DFT results

Task: estimate the r²SCAN result for N on O's site with added F near the interface of amorphous SiO$_2$ on amorphous InGaZnO$_4$ (model 2) (1.5 Å into the amorphous InGaZnO4 from interface 1) (remark: one site in one model; one charge is only metastable; the glass itself may hold the carrier; the defect moves or rebonds away from this site; includes a wider rearrangement of the stack; an unsure charge correction; its depth differs with its charge; the same calculation in HSE06 missed its lab check).
Answer: defect level (+3/+2) above E$_V$ of a-InGaZnO$_4$ 1.64 eV

Task: estimate the HSE06 result for N on O's site with added H near the interface of amorphous Al2O3 on amorphous InGaZnO4 (6.5 Å into the amorphous InGaZnO4 from interface 1) (remark: one site in one model; the glass itself may hold the carrier; the passivant doesn't stay bonded at the defect; includes a wider rearrangement of the stack; this method missed its lab check).
Answer: defect level (+3/0) above E$_V$ of a-InGaZnO$_4$ 2.13 eV